First-principles data

monolayer GaInSe3 in the α-In2Se3 structure with atomic sequence Se–Ga–Se–In–Se from bottom to top, reversed polarity (4-fold metal at top), cell clamped to the polar one (4-fold metal at bottom) by HSE06 on r2SCAN+rVV10 geometries (remark: not checked against measurements) => theoretical E_g 1.84 eV
second transition state in the aqueous cleavage of the Si-N bond of Si(OSi(OH)3)(OH)2-NHSiH3 (a cluster model of nitride with silica on it) by HF with HCl, 3 further explicit waters, etchant at 1 mol/L, its parts already together, associative path; at this point: Si-N breaks by B3LYP-D4/C-PCM => length of the Si–N bond to the leaving group 2.473 angstrom, modulus of the imaginary frequency ω_i 137 cm^-1
gaseous Co(iPr-amd)2, name: bis(N,N'-diisopropylacetamidinato)cobalt by binary-encounter-Bethe (BEB) theory on G0W0 levels//ωB97X-D3(BJ) (remark: not checked against measurements) => total cross section for ionization by electron impact at 50 eV 56.0 Å², total cross section for ionization by electron impact at 70 eV 59.5 Å², total cross section for ionization by electron impact at 100 eV 58.3 Å², total cross section for ionization by electron impact at 200 eV 46.8 Å², total cross section for ionization by electron impact at 500 eV 27.9 Å², total cross section for ionization by electron impact at 1000 eV 17.0 Å²
beta-Ga2O3 [C2/m], Li on Ga's site next to a vacancy of O, charge +1, spin 1/2, on the Ga site with 4 O at a mean 1.84 Å and the O site with 3 Ga at a mean 1.91 Å, about C1 symmetry, nucleus: O with 3 Ga at 1.86 to 1.90 Å, 2.9 Å from the atom with the most spin by r2SCAN on HSE06 geometries => eQV_zz/h at the ¹⁷O nucleus 5.83 MHz, integrated spin magnetization in the atom's Voronoi volume 0.036 electrons